compound; space group; system; functional; remark; highest zone-center phonon frequency [cm-1]
TiGeSi2O8; Immm, orthorhombic; +1.6% biaxial (001) strain at constant perpendicular cell length; r2SCAN meta-GGA; without LO-TO splitting; 884
Pd2AuIn4; C2/m; +4.5% shear strain between [010] and [001]; DFT (PBEsol); "doubtful: the k-mesh, or the interpolation on it, may be too coarse; without LO-TO splitting"; 173